Computed values

r2SCAN meta-GGA predicts that LiFe2AlSi2 in P4mm has a shear modulus μ of 47 GPa and a Young's modulus of 122 GPa. DFT (PBEsol) predicts that CoNbTa2P2S2 in R3m has a shear modulus μ of 90 GPa and a Young's modulus of 234 GPa.